First-principles data

Within r²SCAN, gahnite (Al$_2$ZnO$_4$) (-0.75% uniaxial strain along [110]) is found to have a strain-induced change in total energy of 0.494 meV per atom and a uniaxial tensile stress (negative in compression) of -2.243 GPa.
MoAl5 (space group Amm2) was studied in EAM (force field), where its Hill-averaged shear modulus G$_H$ equals 23.10 GPa, its Hill-averaged Young's modulus equals 62.96 GPa, its Poisson's ratio (Hill) equals 0.363, its longitudinal sound speed in the polycrystalline material equals 5.361 km s⁻¹, its S-wave velocity of the polycrystalline material equals 2.487 km s⁻¹ and its elastic Debye temperature θ$_D$ equals 323.6 K.
TlCdRbCl$_6$ (space group P312) was studied in r²SCAN, where its lowest optical phonon frequency at Γ (imaginary shown as negative) equals 46.27 cm^-1.
SeICl (space group P1) was studied in evGW0@r2SCAN, where its calculated lowest direct band-gap energy E$_{dir}$ equals 2.599 eV.
Within GGA-PBEsol, SiO2 (space group I-42d) is found to have a highest Γ-point phonon frequency of the simulation cell of 1102 cm^-1.
ScRhPtAu (space group Pmmm) was studied in r²SCAN, where its near-Fermi-level density of states (DOS, window half-width ≈ 0.2 eV) equals 0.747 states/eV per atom, its mean Fermi speed equals 3.506 10⁵ m/s, its direction-averaged Drude plasma frequency equals 4.338 eV and its mean ρ$_0$ × λ over crystal directions equals 11.28 10⁻¹⁶ Ω m².
SnSe2O6 (space group P21/c) (-1.2% biaxial strain in the (100) plane) was studied in r2SCANh, where its calculated lowest direct band-gap energy E$_{dir}$ equals 5.173 eV.
Hf3CN2 (space group Immm) was studied in r²SCAN, where its electron-phonon resistivity at 300 K equals 12.6 uOhm cm.